DFT results

PET-MAD-S 1.6 (machine-learned potential) run on tetragonal BaLiN in P42/mmc finished: shear modulus (Hill average) = 17.69 GPa, Young's modulus (Hill average) = 47.42 GPa, elastic constant C11 = 84.98 GPa, elastic constant C12 = 19.41 GPa, elastic constant C13 = 36.09 GPa, elastic constant C33 = 98.81 GPa
HSE06 run on tetragonal PbAgTeF in P4/nmm, at 3 GPa finished: calculated band gap = 1.41 eV
evGW@r2SCAN run on rhombohedral SnBi2ZnO6 in R3 finished: calculated smallest direct gap = 4.850 eV
LAK run on cubic PtTiSi in F-43m finished: calculated band gap = 1.17 eV
PBEsol run on monoclinic AlCsTe2 in C2 (remark: without LO-TO splitting) finished: top optical phonon = 364 cm⁻¹
HSE06 run on rhombohedral NbLaCa2O6 in R3, +2% biaxial strain in the (0001) plane finished: calculated smallest direct gap = 5.354 eV
LDA run on ZnIn2Te2Se2 in C2 finished: hole mass (harmonic mean over directions) = 0.169 m_e
N12 run on C40 tungsten disilicide, +0.8% uniaxial strain along [11-20] finished: lowest optical phonon at the zone centre (negative if imaginary) = 138.0 cm⁻¹
HSEsol run on hexagonal zirconium dialuminide (ZrAl2) in P6/mmm finished: density of states within about 0.2 eV of the Fermi level = 0.298 states/eV per atom, mean Fermi velocity = 8.022 10⁵ m/s
HSE06 run on rhombohedral MoZrHfN2 in R3m finished: calculated band gap = 0.00 eV
HSE12s run on orthorhombic CrV5 in Cmmm (remark: doubtful: it relaxed to a cell whose proportions differ from the given one's by over 8%) finished: calculated band gap = 0.00 eV
HISS run on tetragonal LiZrHf2N in P4/mmm finished: volume = 17.4 Å³ per atom
HSE03 run on rhombohedral Gd2B in R-3m finished: lowest optical phonon at the zone centre (negative if imaginary) = 94.06 cm⁻¹
HSE06 run on tetragonal In4CuIr in P4/mmm finished: volume = 21.2 Å³ per atom
HSE06 run on rocksaline MoMgN2, +1% biaxial strain in the (0001) plane finished: calculated band gap = 1.03 eV
GW (G0W0@HSE06) run on monoclinic Al7InN5AsP2 in Pm, +2% uniaxial strain along [010] finished: calculated band gap = 1.23 eV
PBEsol run on Nb4AlC2P in P-6m2 finished: energy of formation = -0.74 eV per atom
PBEsol+SOC run on tetragonal PdRuSc2 in P4/mmm, on the lattice of Sc2RuNi finished: density of states within about 0.2 eV of the Fermi level = 0.312 states/eV per atom
Stillinger-Weber (force field) run on trigonal Zn2CdS2Te in P3m1 finished: bulk modulus = 83 GPa
r2SCAN run on orthorhombic silver(III) oxide (Ag2O3) in Fdd2, -1% biaxial strain in the (100) plane finished: energy relative to the unstrained cell = 1.383 meV/atom, mean in-plane stress, positive in tension = -1.792 GPa
BLYP+D3 run on tetragonal K2Rb2OBr2 in I4/mmm finished: mean electron mass = 0.37 electron masses
HISS run on trigonal Mn2CaAs2 in P-3m1 (remark: not the ground state) finished: lowest optical phonon at the zone centre (negative if imaginary) = 96.61 cm⁻¹
PBEsol run on Zr4PdZn in P4/mmm finished: elastic constant C33 = 134.7 GPa, elastic constant C44 = 75.41 GPa, Drude plasma energy (mean over directions) = 3.909 eV, Drude plasma energy (in the basal plane) = 4.259 eV, Drude plasma energy (along c) = 3.090 eV, resistivity times mean free path, ρλ (mean over directions) = 13.86 10⁻¹⁶ Ω m²
LDA run on rhombohedral graphite (carbon) finished: energy relative to the diamond structure = 7.25 meV/atom
PBEsol run on monoclinic HgCu2SiSe3S in Cm finished: shear modulus (Hill average) = 26.23 GPa, Young's modulus (Hill average) = 70.22 GPa, highest zone-centre vibration of the computed cell = 454.3 cm⁻¹, energy of mixing from Cu2HgSiS4 and Cu2HgSiSe4 in the I-42m structure = 2.722 meV/atom, Poisson's ratio (Hill average) = 0.338, longitudinal speed of sound in a polycrystal = 4.186 km/s
LDA run on rhombohedral Al3Pt in R-3m finished: density of states within about 0.2 eV of the Fermi level = 0.299 states/eV per atom, mean Fermi velocity = 7.025 10⁵ m/s
HSE06 run on Mg3CuGa2Al3 in P-62m finished: bulk modulus = 67 GPa
r2SCAN run on orthorhombic Cu3SrS4 in Cmmm finished: energy of formation = -0.67 eV per atom
r2SCAN run on Ta2Si in I4/mcm, +2.4% biaxial strain in the (110) plane finished: density of states within about 0.2 eV of the Fermi level = 0.518 states/eV per atom, energy relative to the unstrained cell = 23.60 meV/atom, mean in-plane stress, positive in tension = 9.383 GPa
r2SCAN+SOC run on rhombohedral InLu2Se in R-3m, on the lattice of Sc2InSe finished: calculated band gap = 0.00 eV
PET-OMat-S (machine-learned potential) run on RuIn3 in P42/mnm, -1.2% biaxial strain in the (110) plane finished: volume = 22.7 Å³ per atom
SevenNet-l3i5 (machine-learned potential) run on BeZn4Se2Te3 in Cm (remark: without LO-TO splitting) finished: top optical phonon = 440 cm⁻¹